We ran r²SCAN on CaYPt4Sn2 [P-6m2, no. 187] and found that its lattice constant a is 4.533 Å and its lattice constant c is 9.131 Å.

We ran LDA on a neutral Se vacancy defect (site 1 of 3) in Pb8S3Se3Te2 [Pm, no. 6] (32-site supercell, all Δμ = 0 relative to the elemental phases) (remark: doubtful: it includes the strain energy of another functional's geometry) and found that its defect formation energy is 2.3 eV.

We ran PBEsol on LaBiO3 [P2_1/c, no. 14] and found that its calculated band gap is 1.9 eV.

When Ti5V3Al2N6 [P3m1, no. 156] is calculated with WC, the density of states within about 0.4 eV of the Fermi level is 0.526 states/eV per atom.

When Sc2HfN2 [R-3m, no. 166] is calculated with r²SCAN, the lattice constant a is 3.215 Å and the lattice constant c is 23.75 Å.

We ran HISS on CsK11Ga12H12 [C2/m, no. 12] (closely spaced dopants) (remark: doubtful: it includes the strain energy of another functional's geometry) and found that its interaction energy of the pair (negative for attraction) is -0.023 eV.

When an As dopant on a Se site in ordered Hg0.5Zn0.5Se [P-4m2, no. 115] (1 of 16 replaced) is calculated with N12 (remark: doubtful: it includes the strain energy of another functional's geometry), the substitution energy is 1.5 eV.

We ran DD-r2SCANH on FrAu3Se2 [C2/m, no. 12] and found that its calculated band gap is 3.3 eV.

We ran PBEsol on the (10-10) surface of Hf2CrB6 [P6/mmm] (9.2 Å film) (remark: doubtful) and found that its net moment is 0.1 μB per atom.

When H substituting for O in wurtzite BeO [P63mc] (1 in 36) is calculated with MACE-MPA-0+D3(BJ) (machine-learned potential), the substitution energy is 5.4 eV.

When a (11-20) slab of InBiTe2 [R3m, no. 160] (6.6 Å thick film) is calculated with HSE06, the calculated smallest direct gap is 0.818 eV.

When InGaSeTe [P63mc] is calculated with HSE06+D3(BJ), the calculated widest gap near the Fermi level is 1.174 eV and the calculated gap between filled and empty levels is 1.174 eV.